Q: What does r2SCAN meta-GGA give for FeIr (Pnma)?
A: The mean net atomic charge of Fe from Bader analysis is 0.67 e and the mean net atomic charge of Ir from Bader analysis is -0.67 e.

Task: estimate the r2SCAN meta-GGA result for SrAl₃ intermetallic (#194).
Answer: mean net atomic charge of Sr from Bader analysis 1.23 e and mean net atomic charge of Al from Bader analysis -0.41 e

Task: estimate the r2SCAN meta-GGA result for huntite-type ErAl₃(BO₃)₄.
Answer: mean net atomic charge of Er from Bader analysis 2.29 e, mean net atomic charge of Al from Bader analysis 2.61 e, mean net atomic charge of B from Bader analysis 2.43 e and mean net atomic charge of O from Bader analysis -1.65 e

Task: estimate the r2SCAN meta-GGA result for InGa intermetallic (#11).
Answer: mean net atomic charge of In from Bader analysis 0.20 e and mean net atomic charge of Ga from Bader analysis -0.20 e

Task: estimate the r2SCAN+rVV10 result for the strontium scandium silver antimonide Sr₂ScAg₃Sb₄ (#115).
Answer: mean net atomic charge of Sr from Bader analysis 1.44 e, mean net atomic charge of Sc from Bader analysis 1.45 e, mean net atomic charge of Ag from Bader analysis -0.34 e and mean net atomic charge of Sb from Bader analysis -0.82 e

Q: What does r2SCAN meta-GGA give for HfZrTiPd₄As₄ (#6)?
A: The mean net atomic charge of Hf from Bader analysis is 1.72 e, the mean net atomic charge of Zr from Bader analysis is 1.67 e, the mean net atomic charge of Ti from Bader analysis is 1.51 e, the mean net atomic charge of Pd from Bader analysis is -0.44 e and the mean net atomic charge of As from Bader analysis is -0.78 e.

Q: What does r2SCAN meta-GGA give for the potassium sodium zirconium fluoride KNa₂ZrF₈ (#10)?
A: The mean net atomic charge of K from Bader analysis is 0.91 e, the mean net atomic charge of Na from Bader analysis is 0.92 e, the mean net atomic charge of Zr from Bader analysis is 2.88 e and the mean net atomic charge of F from Bader analysis is -0.70 e.

Task: estimate the r2SCAN meta-GGA result for HfRhIrSn intermetallic (#216).
Answer: mean net atomic charge of Hf from Bader analysis 1.79 e, mean net atomic charge of Rh from Bader analysis -0.85 e, mean net atomic charge of Ir from Bader analysis -1.51 e and mean net atomic charge of Sn from Bader analysis 0.58 e

Task: estimate the r2SCAN+rVV10 result for C₁₀H₁₄CuIS₂ (#12).
Answer: mean net atomic charge of Cu from Bader analysis 0.42 e, mean net atomic charge of C from Bader analysis -0.06 e, mean net atomic charge of H from Bader analysis 0.05 e, mean net atomic charge of S from Bader analysis 0.01 e and mean net atomic charge of I from Bader analysis -0.52 e

Q: What does r2SCAN+U give for PbCuTe₂O₇ (#57)?
A: The mean net atomic charge of Pb from Bader analysis is 1.51 e, the mean net atomic charge of Cu from Bader analysis is 1.26 e, the mean net atomic charge of Te from Bader analysis is 2.88 e and the mean net atomic charge of O from Bader analysis is -1.22 e.

Task: estimate the r2SCAN meta-GGA result for the tantalum niobium carbide TaNbC (#12).
Answer: mean net atomic charge of Ta from Bader analysis 0.92 e, mean net atomic charge of Nb from Bader analysis 1.02 e and mean net atomic charge of C from Bader analysis -1.94 e

Task: estimate the r2SCAN meta-GGA result for FePd₁₅Cu₄ intermetallic (#123).
Answer: mean net atomic charge of Fe from Bader analysis 0.87 e, mean net atomic charge of Pd from Bader analysis -0.14 e and mean net atomic charge of Cu from Bader analysis 0.31 e

Q: What does r2SCAN meta-GGA give for TiCrMnAl (F-43m)?
A: The mean net atomic charge of Ti from Bader analysis is 1.06 e, the mean net atomic charge of Cr from Bader analysis is -0.49 e, the mean net atomic charge of Mn from Bader analysis is -1.11 e and the mean net atomic charge of Al from Bader analysis is 0.54 e.

Task: estimate the r2SCAN meta-GGA result for Ba3ReN4 (Pmn21).
Answer: mean net atomic charge of Ba from Bader analysis 1.26 e, mean net atomic charge of Re from Bader analysis 2.20 e and mean net atomic charge of N from Bader analysis -1.49 e

Q: What does r2SCAN meta-GGA give for the hafnium nickel palladium arsenide Hf₃Ni₂Pd₂As₄ (#6)?
A: The mean net atomic charge of Hf from Bader analysis is 1.72 e, the mean net atomic charge of Ni from Bader analysis is -0.22 e, the mean net atomic charge of Pd from Bader analysis is -0.50 e and the mean net atomic charge of As from Bader analysis is -0.93 e.

Q: What does r2SCAN meta-GGA give for In6GaSn (P-1)?
A: The mean net atomic charge of In from Bader analysis is 0.05 e, the mean net atomic charge of Ga from Bader analysis is -0.15 e and the mean net atomic charge of Sn from Bader analysis is -0.16 e.